Computed values

When As2Se3 (P21/m) is calculated with r²SCAN+rVV10, the layer thickness z_max − z_min from atomic coordinates is 6.83 Å, the bulk layer spacing d is 9.65 Å and the d_min (interlayer, atom to atom) is 3.69 Å.
We ran r²SCAN+rVV10 on YPSe2S2 (P-1) and found that its layer thickness z_max − z_min from atomic coordinates is 5.57 Å, its bulk layer spacing d is 7.05 Å and its d_min (interlayer, atom to atom) is 3.65 Å.
When Hf3SbS8 (R-3m) is calculated with r²SCAN+rVV10, the layer thickness z_max − z_min from atomic coordinates is 2.87 Å, the single-layer strain on separation from the parent crystal is 0.0 %, the bulk layer spacing d is 5.96 Å and the d_min (interlayer, atom to atom) is 3.72 Å.
When NiS2O6 (R3) is calculated with r²SCAN+U+rVV10, the layer thickness z_max − z_min from atomic coordinates is 2.73 Å, the single-layer strain on separation from the parent crystal is 0.4 %, the bulk layer spacing d is 5.44 Å and the d_min (interlayer, atom to atom) is 3.08 Å.
When Ba2RhSn (R3m) is calculated with r²SCAN+rVV10, the layer thickness z_max − z_min from atomic coordinates is 4.13 Å, the single-layer strain on separation from the parent crystal is 1.3 %, the bulk layer spacing d is 8.77 Å and the d_min (interlayer, atom to atom) is 5.18 Å.
When TlAg2IrBr8 (P2/m) is calculated with r²SCAN+rVV10, the layer thickness z_max − z_min from atomic coordinates is 3.08 Å, the bulk layer spacing d is 5.96 Å and the d_min (interlayer, atom to atom) is 3.66 Å.
When C8H7CdFO6 (P-1) is calculated with r²SCAN+rVV10, the layer thickness z_max − z_min from atomic coordinates is 12.12 Å, the bulk layer spacing d is 10.25 Å and the d_min (interlayer, atom to atom) is 2.37 Å.
We ran r²SCAN+rVV10 on MnTaTe4 (C2/m) and found that its layer thickness z_max − z_min from atomic coordinates is 3.42 Å, its bulk layer spacing d is 6.49 Å and its d_min (interlayer, atom to atom) is 3.84 Å.
We ran r²SCAN+rVV10 on Ag2ZrBr6 (R-3) and found that its layer thickness z_max − z_min from atomic coordinates is 3.15 Å, its single-layer strain on separation from the parent crystal is 0.0 %, its bulk layer spacing d is 6.18 Å and its d_min (interlayer, atom to atom) is 3.82 Å.
When Al2Si2O5(OH)4 (Cc) is calculated with r²SCAN+rVV10, the layer thickness z_max − z_min from atomic coordinates is 5.26 Å, the bulk layer spacing d is 7.06 Å and the d_min (interlayer, atom to atom) is 1.95 Å.
We ran r²SCAN+rVV10 on GeIBr (P3m1) and found that its layer thickness z_max − z_min from atomic coordinates is 3.35 Å, its single-layer strain on separation from the parent crystal is 0.0 %, its bulk layer spacing d is 6.58 Å and its d_min (interlayer, atom to atom) is 4.01 Å.
We ran r²SCAN+rVV10 on Cu(AsF6)2 (P-1) and found that its layer thickness z_max − z_min from atomic coordinates is 6.89 Å, its bulk layer spacing d is 7.97 Å and its d_min (interlayer, atom to atom) is 2.86 Å.
When Ba6AsP2 (C2/m) is calculated with r²SCAN+rVV10, the layer thickness z_max − z_min from atomic coordinates is 3.49 Å, the bulk layer spacing d is 7.75 Å and the d_min (interlayer, atom to atom) is 4.99 Å.
When PtTe5 (Cmmm) is calculated with r²SCAN+rVV10, the layer thickness z_max − z_min from atomic coordinates is 4.42 Å, the bulk layer spacing d is 7.39 Å and the d_min (interlayer, atom to atom) is 3.58 Å.
When ordered CaBr0.5Cl1.5 (R-3m) is calculated with r²SCAN+rVV10, the layer thickness z_max − z_min from atomic coordinates is 3.29 Å, the single-layer strain on separation from the parent crystal is -0.7 %, the bulk layer spacing d is 5.83 Å and the d_min (interlayer, atom to atom) is 3.73 Å.
When CrHfSe4 (P2/m) is calculated with r²SCAN+rVV10, the layer thickness z_max − z_min from atomic coordinates is 3.20 Å, the bulk layer spacing d is 5.98 Å and the d_min (interlayer, atom to atom) is 3.55 Å.
When NiPSe3 (C2/m) is calculated with r²SCAN+rVV10, the layer thickness z_max − z_min from atomic coordinates is 3.18 Å, the single-layer strain on separation from the parent crystal is 0.0 %, the bulk layer spacing d is 6.59 Å and the d_min (interlayer, atom to atom) is 3.91 Å.
We ran r²SCAN+rVV10 on CoSeCl (P3m1) and found that its layer thickness z_max − z_min from atomic coordinates is 2.63 Å, its single-layer strain on separation from the parent crystal is 0.0 %, its bulk layer spacing d is 5.86 Å and its d_min (interlayer, atom to atom) is 3.77 Å.
We ran r²SCAN+rVV10 on SiAs2 (Pbam) and found that its layer thickness z_max − z_min from atomic coordinates is 5.95 Å, its bulk layer spacing d is 7.52 Å and its d_min (interlayer, atom to atom) is 3.46 Å.
When C32H20Co2N2O8 (C2/m) is calculated with r²SCAN+rVV10, the layer thickness z_max − z_min from atomic coordinates is 9.80 Å, the bulk layer spacing d is 10.14 Å and the d_min (interlayer, atom to atom) is 2.09 Å.
We ran r²SCAN+rVV10 on Ba2NiP (R3m) and found that its layer thickness z_max − z_min from atomic coordinates is 4.12 Å, its single-layer strain on separation from the parent crystal is 0.5 %, its bulk layer spacing d is 8.66 Å and its d_min (interlayer, atom to atom) is 5.04 Å.
We ran r²SCAN+U+rVV10 on Mn(CO3)(SO4) (P21/m) and found that its layer thickness z_max − z_min from atomic coordinates is 9.74 Å, its bulk layer spacing d is 7.78 Å and its d_min (interlayer, atom to atom) is 2.82 Å.
We ran r²SCAN+rVV10 on Cd3GeCl8 (R-3m) and found that its layer thickness z_max − z_min from atomic coordinates is 2.92 Å, its single-layer strain on separation from the parent crystal is -0.3 %, its bulk layer spacing d is 5.82 Å and its d_min (interlayer, atom to atom) is 3.66 Å.
When Ca(PF6)2 (P-4m2) is calculated with r²SCAN+rVV10, the layer thickness z_max − z_min from atomic coordinates is 6.81 Å, the single-layer strain on separation from the parent crystal is 0.0 %, the bulk layer spacing d is 7.27 Å and the d_min (interlayer, atom to atom) is 2.92 Å.